Ga3Al5P5As3 in Cm, Si substituting for Ga (site 3 of 3), 1 in 6
functional: r2SCAN+SOC
substitution energy E_sub: 1.6 eV